Simulation summary

Crystal, Symmetry, Theory, Mean distance between the copper site and the 4 closest atoms [Å]
ordered CuS0.8Te0.2, Cm, DFT (PBEsol), 2.283
Cu2CdMgO4, Pm, DFT (PBEsol), 1.955
CuMgO2, Pm, DFT (PBE), 1.990
Cu3MgO4, Cm, DFT (PBE), 1.975